First-principles data

We ran r2SCAN on Li8TeO6 (space group R-3) and found that its CBM effective mass is 1.05 m_e.
When SnInAuTe4 (space group I-4) is calculated with r2SCAN+rVV10, the CBM effective mass is 0.11 m_e.
We ran r2SCAN on arsenopyrite-type RuSbTe (space group P21/c) and found that its CBM effective mass is 2.47 m_e.
When stannite CdCu2GeSe4 is calculated with r2SCAN, the CBM effective mass is 0.06 m_e.